Computed values

Calculations on the (100) surface of AgSO4 in I-4 (11.7 Å film) with MS-PBEl (remark: doubtful: it includes the strain energy of another functional's geometry) yield a γ_surf of 0.1 J m-2. Calculations on a neutral O vacancy defect (next to 2 Zn) in orthorhombic O₃Sr₂Zn in No. 71 (calculated in a cell of 30 atoms) with hybrid DFT (HSE06) yield an average nearest-neighbor outward relaxation at the defect site of -0.100 angstrom and a largest displacement of a host atom of 0.104 angstrom. Calculations on a Sn-for-Ge substitution in orthorhombic CoGe₄Ni in No. 69 (on 1 of 16 sublattice sites) with optB88-vdW (remark: doubtful: it includes the strain energy of another functional's geometry) yield a substitutional energy of 0.2 eV. With DFT-PBEsol, we obtain for the (100) tetragonal ordered ZnS₀.₈Te₀.₂ surface in No. 82 (4.3 Å thick film) a computed minimum direct band gap of 2.099 eV. Calculations on tetragonal AgIn₅Mg₄ in No. 123 with r2SCAN+D3(BJ)-ATM yield a density of states within about 0.4 eV of the Fermi energy of 0.356 states/eV per atom. With OFR2, we obtain for a Sn-for-Bi substitution in monoclinic BiCa₂O₆Sc in No. 14 (on 1 of 4 sublattice sites) (remark: doubtful: it includes the strain energy of another functional's geometry) a substitutional energy of -0.7 eV. Calculations on the (101̄0) hexagonal AlIn₂La₆ surface in No. 189 (14.6 Å thick film) with r2SCAN+SOC yield a density of states within about 0.2 eV of the Fermi energy of 1.349 states/eV per atom. With DFT (r2SCAN), we obtain for the (010) monoclinic RuTaTi₄ surface in No. 12 (8.9 Å thick film) a density of states within about 0.2 eV of the Fermi energy of 1.192 states/eV per atom. Calculations on a Cd-for-Ag substitution (site 1 of 2) in monoclinic Ag₆CaIn₆ in No. 12 (on 1 of 12 sublattice sites) with DFT-PBEsol yield a density of states within about 0.4 eV of the Fermi energy of 0.327 states/eV per atom. Calculations on the (112̄0) rhombohedral FeNi₂Pt₂ surface in No. 160 (5.3 Å thick film) with DFT (r2SCAN) yield an E_vac − E_F of 4.7 eV. Calculations on orthorhombic Ga₄La₃Pt₄ in No. 71 with hybrid DFT (HSE06) yield a computed E_g of 0.0 eV. With DD-PBE0, we obtain for a neutral interstitial H atom in trigonal AlCaF₆In in No. 149 (calculated in a cell of 27 atoms) (remark: doubtful) a computed largest energy gap near the Fermi level of 4.362 eV.